Relaxed structures from a DFT study of the aqueous cleavage of the Si-N bond of Si(NH2)3-NH2 (a cluster model of silicon nitride) by H2F3⁻; 3 further explicit waters

They can include metastable forms and fragments. Learned potentials proposed many of the starting structures.

An intermediate (3 F, 16 H, 4 N, 3 O and 1 Si atoms, charge -1, singlet), relaxed in B3LYP-D4 in a continuum of water:
27
pbc="F F F"
N 2.578 0.256 -0.051
Si 1.056 1.057 0.171
N 0.377 -0.505 1.143
N 0.518 2.076 1.43
N -0.189 0.615 -1.147
F 1.547 2.383 -0.789
F -2.288 -0.282 1.756
F -0.253 -2.101 -1.213
O 2.206 -1.793 -2.104
O -2.536 -2.355 0.107
O -2.755 1.412 -0.097
H 3.363 0.83 -0.355
H 2.894 -0.43 0.631
H 0.392 -1.346 0.548
H 0.929 -0.708 1.981
H 0.654 3.082 1.402
H 0.093 1.76 2.296
H 0.036 1.053 -2.045
H -0.267 -0.421 -1.298
H -1.141 0.948 -0.876
H -1.694 -2.292 -0.41
H 1.276 -2.008 -1.836
H 2.433 -1.064 -1.482
H -0.618 -0.393 1.449
H -2.482 -1.6 0.746
H -2.631 0.753 0.654
H -3.502 1.073 -0.612

An intermediate (3 F, 16 H, 4 N, 3 O and 1 Si atoms, charge -1, singlet), relaxed in B3LYP-D4 in a continuum of water:
27
pbc="F F F"
N 0.688 0.921 0.584
Si -0.7 0.986 -0.799
N 0.447 1.559 -1.926
N -0.82 -0.864 -0.581
N -1.739 1.853 0.284
F -1.922 0.888 -1.99
F -0.452 -1.3 2.077
F 2.838 -0.617 -0.152
O -2.769 -0.059 2.243
O 1.519 -1.995 -1.849
O 2.049 -2.154 1.87
H 1.545 0.402 0.278
H 0.35 0.427 1.423
H 0.196 1.775 -2.886
H 1.415 1.778 -1.714
H -0.735 -1.158 0.423
H -0.049 -1.341 -1.099
H -1.337 2.446 1.007
H 2.094 -1.452 -1.225
H -2.557 2.305 -0.121
H 1.109 -1.863 1.979
H -1.932 -0.59 2.281
H -2.547 0.617 1.562
H -1.701 -1.235 -0.949
H 1.634 -1.587 -2.719
H 2.388 -1.598 1.125
H 0.989 1.855 0.874

An intermediate (3 F, 16 H, 4 N, 3 O and 1 Si atoms, charge -1, singlet), relaxed in B3LYP-D4 in a continuum of water:
27
pbc="F F F"
N 1.055 -0.886 0.069
Si -0.117 0.742 0.198
N 0.026 0.934 -1.534
N 1.087 1.433 1.272
N -1.376 -0.291 0.85
F -2.158 -2.71 -1.075
F -1.094 2.151 0.327
F 0.062 -3.076 -1.466
O -2.255 -0.436 -2.611
O 3.037 2.64 -0.366
O -0.708 -0.933 3.485
H 1.999 -0.652 -0.255
H 0.699 -1.625 -0.563
H 0.815 0.519 -2.027
H -0.137 1.872 -1.895
H 0.764 2.203 1.857
H 1.665 0.812 1.836
H -1.035 -2.92 -1.276
H -2.294 0.151 0.89
H 1.17 -1.331 0.984
H -1.496 -1.209 0.417
H -2.295 -1.255 -2.072
H -1.466 0.043 -2.251
H 2.682 2.598 -1.267
H 2.332 2.215 0.197
H -0.016 -0.302 3.731
H -0.947 -0.686 2.545
